When delafossite CuGaO2 [R-3m] (temperature: 300) is calculated with r2SCAN+U, the c-axis lattice thermal conductivity at room temperature from the Boltzmann transport equation with r2SCAN+U is 39.97 W m⁻¹ K⁻¹ and the enhancement of lattice thermal conductivity by isotopic purification at room temperature (r2SCAN+U) is 1.7 %. When B5NiV3 [Cmcm] is calculated with r2SCAN meta-GGA, the electron-phonon resistivity at 300 K is 26.6 uOhm cm. We ran r2SCAN meta-GGA on lithium iron arsenide [I-4m2] and found that its density ρ is 4.66 g/cc, its energy relative to competing phases is 201 meV per atom, its E_coh per atom is 3.33 eV atom⁻¹ and its density of states at the Fermi energy is 0.42 per eV per atom. We ran HSE06 hybrid DFT on 4H-zinc monosulfide [P63mc] and found that its calculated minimum vertical gap between the valence and conduction bands is 3.41 eV. In the lab, it shows a band gap of 3.85 eV (4H). We ran G₀W₀@r2SCAN on Cu2In2Pd5 [Cmcm] (start: r²SCAN) and found that its hot-electron lifetime at 2 eV (G0W0) is 13.3 fs, its hot-electron inelastic mean free path at 2 eV calculated with G0W0 is 15.0 nm, its G0W0 hole lifetime at 2 eV is 8.1 fs, its hole IMFP at 2 eV (G0W0) is 1.0 nm and its hot-electron inelastic mean free path at 5 eV calculated with G0W0 is 2.5 nm. When zinc germanium dinitride [I-42d] (temperature: 300, bands: hse06, carriers: holes, doping: 19) is calculated with strained cells' levels (r2SCAN, without spin-orbit coupling), the hole deformation potential is 1.0 eV. We ran r2SCAN, from the optical spectrum on CoErGa [Pnma] and found that its ħω_p (Drude) is 2.46 eV. When WTe [P63/m] is calculated with r2SCAN+rVV10, the magnetic moment is 0.00 μ_B/atom. When Au3SbSn2 [P63/mmc] is calculated with r2SCAN+rVV10, the transport spin polarisation P_t (negative for minority spin) is 0.00 %, the root-mean-square Fermi speed ⟨v_F²⟩^(1/2) is 10.10 10⁵ m/s, the ω_p,min over all directions is 6.60 eV, the product of bulk resistivity and electron mean free path is 10.8 10⁻¹⁶ Ω m², the ρλ along the best axis is 10.4 10⁻¹⁶ Ω m² and the ρλ figure of merit along the least favorable axis is 11.8 10⁻¹⁶ Ω m². We ran r2SCAN meta-GGA on BiIr3S6 [P-31c] and found that its ΔE_f is -0.42 eV atom⁻¹. When B3 aluminium antimonide (temperature: 600, bands: hse06, carriers: electrons, doping: 19) is calculated with strained cells' levels (r2SCAN, without spin-orbit coupling), the CBM deformation potential E_def is 2.3 eV. We ran r2SCAN+U on NiO4Pd3 [Fmmm] and found that its density ρ is 7.56 g/cc and its density of states at the Fermi energy is 0.061 per eV per atom. We ran rev-vdW-DF2 on Rh3InBi2 [P-6c2] and found that its magnetic moment is 0.00 μ_B/atom. When AlBO7SiSr2 [P21] is calculated with r2SCAN meta-GGA, the ε(0) is 7.8. When O3PbPo [Cc] is calculated with r2SCAN meta-GGA, the volume is 16.8 Å3/atom. We ran HSE06 hybrid DFT on AsCoTe [P21/c] and found that its calculated VBM–CBM gap is 0.11 eV.